Computed values

At the PBE level, ordered Sc₀.₇₅In₀.₂₅N (space group C2/m) (biaxially strained by -2% in the (001) plane) shows a volume of 11.6 Å³/atom. According to LDA, CdHg₅Te₆ (space group C2) has a lattice constant a of 7.673 Å, a lattice constant b of 4.440 Å, a lattice constant c of 20.19 Å, a density of 9.082 g/cm³, a mean distance to the nearest neighbour of 2.718 Å and a β of the conventional cell of 91.02 °. According to r2SCAN, InBSb₂ (space group R3m) has a volume of 26.3 Å³/atom. At the PBEsol level, La2Sc2GeSi (space group I4mm) shows a theoretical band gap of 0.00 eV. According to PET-OMat-S (machine-learned potential), Gd₂SeP (space group R3̄m) (+1.5% biaxial (0001) strain at constant perpendicular cell length) has an energy relative to the unstrained cell of 5.610 meV/atom and a mean in-plane stress, positive in tension of 2.373 GPa. According to PBE+U, Rb₂InFeO₄ (space group P2₁/m) has a net moment of 0.00 μB/atom. According to PBEsol, NaSnIBr₂ (space group P4/mmm) has a lowest optical phonon at the zone centre (negative if imaginary) of -61.14 cm⁻¹. At the HSE06@PBE level, a nanosheet of Sn₃Se₄S₂ shows a theoretical smallest direct gap of 2.036 eV.